DFT results

Formula  Space group  System  Theory  Result
ZnFe2Hf2  P4/mbm, no. 127  -  r2SCAN  lattice constant a 6.662 Å; lattice constant c 3.674 Å
Al3Fe4Ta  P4/mmm, no. 123  -  r2SCAN  lattice constant a 3.018 Å; lattice constant c 11.16 Å
Al2GaPAs2  P3m1, no. 156  substitutional silicon impurity at the phosphorus site (next to 1 Al and 3 Ga), 1 of 8 replaced  r2SCAN  lattice constant a 3.969 Å; lattice constant c 19.46 Å; mean distance from the doped site to its 4 nearest neighbours 2.412 Å; change in volume per atom 0.470 %
RuO3  P6322, no. 182  substitutional sulfur impurity at the oxygen site, 1 of 18 replaced  r2SCAN  lattice constant a 4.808 Å; lattice constant c 4.372 Å; mean distance from the doped site to its 2 nearest neighbours 1.960 Å; change in volume per atom 4.459 %